| crystal | case | method | shortest interfacial Zr-Cu bond, adsorbate Zr to substrate Cu [Å] | shortest interfacial O-Cu bond, adsorbate O to substrate Cu [Å] | largest change in Zr-O bond length on adsorption [Å] | largest change in C-O bond length on adsorption [Å] |
|---|---|---|---|---|---|---|
| Zr(OEt)4 adsorbed on bare Cu(111) | molecular adsorbate, areal density 0.67 nm⁻² | r2SCAN+rVV10 | 2.94 | 2.01 | 0.148 | 0.031 |